Ge in P6_3/mmc, interstitial H at the I3 (T2) stacking fault on (0001), in the q = +1 charge state | HSE06 on r²SCAN geometries (remark: not checked against measurements) | segregation energy (on the lowest site in or beside the fault, negative if bound) -0.029 eV
Si in Fd-3m, In on Si's site at the coherent twin boundary on (111), charge -1 | PBEsol on rescaled r²SCAN geometries (VASP) (remark: not checked against measurements) | segregation energy (on the site nearest the fault plane, negative if bound) -0.065 eV
InN in P63mc, O on N's site at the inversion domain boundary of the type IDB* on (10-10), charge +1 | PBEsol on r²SCAN geometries (remark: not checked against measurements) | segregation energy (on the site nearest the fault plane, negative if bound) -0.156 eV
indium substituting for a single rhodium atom 0.5 Å beneath the silicon-terminated (011) surface of RhSi in the MnP structure, indexed with b < a < c, In off-site after relaxation | BEEF-vdW on rescaled rev-vdW-DF2 geometries (remark: the same calculation in rev-vdW-DF2 missed its lab check on pure metals; reference state: a whole plane shifted sideways, so it may depend on the slab's size) | segregation energy (from the like site 3.3 Å deep, negative if this site is favored) -1.42 eV
SiC in F-43m, interstitial sodium at a coherent (111) twin boundary, rotation twin, q = +1 | DFT (r2SCAN) (remark: not checked against measurements) | segregation energy (on the lowest site in the fault, negative if bound, from the side of the polar fault on which the guest's energy is lower) -1.281 eV
Al in Fm-3m, Ti on Al's site at the top of the slip by 1/6[11-2] on (111) | PBEsol on r²SCAN geometries (remark: not checked against measurements) | segregation energy (on the site nearest the fault plane, negative if bound) 0.030 eV
ZnS in F-43m, Mn substituting for Zn at an intrinsic stacking fault (ISF) on (111), in the q = 0 charge state | HSE06 on r²SCAN geometries (remark: not checked against measurements) | segregation energy (on the site nearest the fault plane, negative if bound) -0.016 eV
Ge in place of one Ta atom 0.6 Å below the N-terminated ε-TaN(10-11) surface, Ge relaxes off the site | rev-vdW-DF2 (remark: this method missed its lab check on pure metals; reference state: metastable, as a structure with a displaced host atom lies lower) | segregation energy (from the like site 3.7 Å deep, negative if this site is favored) -3.99 eV
NiAl in Pm-3m, Mn substituting for Ni at the (110) antiphase boundary, 1/2[1-11] shift, after a sideways translation away from the ideal geometry | DFT (r2SCAN) (remark: not checked against measurements) | segregation energy (on the site nearest the fault plane, negative if bound) -0.289 eV
Ru in P6_3/mmc, Os substituting for Ru at the (10-12) coherent twin boundary | PBEsol on r²SCAN geometries (remark: not checked against measurements) | segregation energy (on the tighter site in the fault plane, negative if bound) 0.028 eV
Pt in Fm-3m, In substituting for Pt at an intrinsic stacking fault (ISF) on (111) | RPBE on r²SCAN geometries (remark: not checked against measurements) | segregation energy (on the site nearest the fault plane, negative if bound) -0.122 eV
one In atom filling a single Ir vacancy 0.8 Å beneath the Si-terminated (011) facet of IrSi, indexed with b < a < c, In off-site after relaxation | RPBE on rescaled rev-vdW-DF2 geometries (remark: the same calculation in rev-vdW-DF2 missed its lab check on pure metals; reference state: a whole plane shifted sideways, so it may depend on the slab's size) | segregation energy (from the like site 3.5 Å deep, negative if this site is favored) -1.25 eV